{"formula": "CdHfN2", "sg": "R-3m", "xc": "HSE12", "volume [Å³/atom]": 12.5}
{"formula": "KCaSb", "sg": "P4/nmm", "xc": "PET-OMat-S (machine-learned potential)", "volume [Å³/atom]": 39.5}
{"formula": "HfHgCu4", "sg": "F-43m", "xc": "r2SCAN-L", "volume [Å³/atom]": 14.4}
{"formula": "Ga2Te3", "sg": "P21/m", "xc": "SevenNet-0 (machine-learned potential)", "volume [Å³/atom]": 33.1}